DFT results

With PBE+D3(BJ), we obtain for an isolated sheet of ordered AlTe<sub>0.5</sub>Se<sub>0.5</sub> (two layers, parallel, Se over Al) (remark: doubtful) an E<sub>vac</sub> − E<sub>CBM</sub> of 3.74 eV.
Calculations on an isolated sheet of InSbSe<sub>2</sub>Te (two layers, turned 180°, Te over Se) with PBE+D4+SOC (remark: doubtful) yield an E<sub>vac</sub> − E<sub>CBM</sub> of 5.51 eV.
With HSEsol, we obtain for an isolated sheet of PtSe<sub>2</sub> (platinum diselenide) (two layers, turned 180°, Se over a deeper Se) (remark: doubtful) an E<sub>vac</sub> − E<sub>CBM</sub> of 4.44 eV.
Calculations on a sheet of Bi2Te2S with PBE+D3(BJ) yield an E<sub>vac</sub> − E<sub>CBM</sub> of 4.39 eV.
With PBEsol+D3, we obtain for an isolated sheet of SbBiSeTe<sub>2</sub> (two layers, parallel, Te over Se) (remark: doubtful) an E<sub>vac</sub> − E<sub>CBM</sub> of 4.53 eV.
Calculations on an isolated sheet of ZrSSe with r2SCAN (remark: doubtful) yield an E<sub>vac</sub> − E<sub>CBM</sub> of 5.23 eV.
With PBE+D3(BJ), we obtain for a sheet of Bi2Te2Se (two layers, parallel, Te over Bi) an E<sub>vac</sub> − E<sub>CBM</sub> of 4.50 eV.
With PW91, we obtain for an isolated sheet of ordered AlSe<sub>0.5</sub>S<sub>0.5</sub> (two layers, parallel, Se over a hollow) (remark: doubtful) an E<sub>vac</sub> − E<sub>CBM</sub> of 4.17 eV.
Calculations on a sheet of Bi2Te3 with RPBE+D3 yield an E<sub>vac</sub> − E<sub>CBM</sub> of 4.30 eV.
Calculations on an isolated sheet of Sb<sub>2</sub>SeTe<sub>2</sub> (two layers, turned 180°, Se over Te) with LDA (remark: doubtful) yield an E<sub>vac</sub> − E<sub>CBM</sub> of 4.10 eV.
Calculations on an isolated sheet of WS<sub>2</sub> (tungsten disulfide) (two layers, turned 180°, S over W) with LDA yield an E<sub>vac</sub> − E<sub>CBM</sub> of 4.21 eV.
Calculations on a freestanding sheet of AsBrZn2 (two layers, parallel, Br over As) with PBE+D3 (remark: doubtful) yield an E<sub>vac</sub> − E<sub>CBM</sub> of 4.02 eV.
Calculations on an isolated sheet of WSe<sub>2</sub> (tungsten diselenide) (two layers, parallel, Se over Se) with LDA yield an E<sub>vac</sub> − E<sub>CBM</sub> of 3.92 eV.
Calculations on an isolated sheet of NiSO with rev-vdW-DF2 (remark: doubtful) yield an E<sub>vac</sub> − E<sub>CBM</sub> of 5.41 eV.
Calculations on an isolated sheet of GeBi<sub>2</sub>Te<sub>4</sub> (two layers, parallel, Te over a deeper Te) with PBE yield an E<sub>vac</sub> − E<sub>CBM</sub> of 3.94 eV.
With rVV10, we obtain for an isolated sheet of BiSbSe<sub>2</sub>Te (two layers, parallel, Se over Se) an E<sub>vac</sub> − E<sub>CBM</sub> of 5.03 eV.
Calculations on an isolated sheet of CoCl<sub>2</sub> (cobalt chloride) (two layers, parallel, Cl over Cl) with rev-vdW-DF2 yield an E<sub>vac</sub> − E<sub>CBM</sub> of 6.27 eV.
With r2SCAN, we obtain for an isolated sheet of MoSeTe (two layers, turned 180°, Te over Mo) (remark: doubtful) an E<sub>vac</sub> − E<sub>CBM</sub> of 4.89 eV.
With PBE+D3(BJ), we obtain for an isolated sheet of HfSe<sub>2</sub> (hafnium diselenide) (two layers, parallel, Se over Se) an E<sub>vac</sub> − E<sub>CBM</sub> of 5.55 eV.
Calculations on an isolated sheet of ordered In<sub>0.5</sub>Ga<sub>0.5</sub>Te with LDA (remark: doubtful) yield an E<sub>vac</sub> − E<sub>CBM</sub> of 4.14 eV.
Calculations on a sheet of SnS2 (two layers, turned 180°, S over Sn) with LDA yield an E<sub>vac</sub> − E<sub>CBM</sub> of 5.52 eV.
With LDA, we obtain for a sheet of GaSe (two layers, turned 180°, Se over a hollow) an E<sub>vac</sub> − E<sub>CBM</sub> of 4.14 eV.
With TPSS, we obtain for an isolated sheet of GeSb<sub>2</sub>Te<sub>4</sub> (GST124) (remark: doubtful) an E<sub>vac</sub> − E<sub>CBM</sub> of 4.15 eV.
Calculations on an isolated sheet of PtSSe (two layers, parallel, S over Pt) with RPBE (remark: doubtful) yield an E<sub>vac</sub> − E<sub>CBM</sub> of 3.98 eV.
With HSE06@PBE, we obtain for an isolated sheet of WSeTe (two layers, parallel, Te over Se) (remark: doubtful) an E<sub>vac</sub> − E<sub>CBM</sub> of 4.13 eV.
Calculations on an isolated sheet of SnSiCS with LDA (remark: doubtful) yield an E<sub>vac</sub> − E<sub>CBM</sub> of 3.59 eV.
With r2SCAN+rVV10, we obtain for a sheet of Ge2Sb2S5 (two layers, parallel, S over Sb) an E<sub>vac</sub> − E<sub>CBM</sub> of 4.78 eV.
With PBE+D2, we obtain for a sheet of MoSe2 (two layers, turned 180°, Se over Se) an E<sub>vac</sub> − E<sub>CBM</sub> of 3.86 eV.
With LDA, we obtain for an isolated sheet of CdI<sub>2</sub> (cadmium iodide) an E<sub>vac</sub> − E<sub>CBM</sub> of 3.88 eV.
With vdW-DF-C09, we obtain for an isolated sheet of MoSSe (two layers, parallel, S over Mo) (remark: doubtful) an E<sub>vac</sub> − E<sub>CBM</sub> of 3.79 eV.
With HSE06, we obtain for an isolated sheet of ordered InSe<sub>0.5</sub>S<sub>0.5</sub> (two layers, turned 180°, Se over a hollow) (remark: doubtful) an E<sub>vac</sub> − E<sub>CBM</sub> of 4.51 eV.
With LDA, we obtain for an isolated sheet of Sb<sub>2</sub>Se<sub>2</sub>Te (two layers, parallel, Se over Te) (remark: doubtful) an E<sub>vac</sub> − E<sub>CBM</sub> of 4.49 eV.